Simulation summary

- Cd2AgCu3Si2S8 (No. 5): r2SCANh theoretical lowest direct band-gap energy E_dir 2.038 eV
- VNi (Pm-3m): hybrid DFT (HSE06) density of electronic states g(E) within roughly 0.2 eV on either side of the Fermi level 0.395 states/eV per atom, electron spin polarization in an energy window around EF 95.88 %, maximum local spin moment 1.808 Bohr magnetons
- Hg3CdS2Se2 (Cmm2): DFT-PBEsol spectral reflectance at 589 nm 31.65 %, 589 nm refractive index 3.276, 193 nm refractive index 2.138, extinction coefficient at 193 nm 1.475
- Ta3Cu (Cmmm), at 8 GPa: DFT (r2SCAN) density of electronic states g(E) within roughly 0.2 eV on either side of the Fermi level 0.793 states/eV per atom, average Fermi velocity 4.478 10⁵ m/s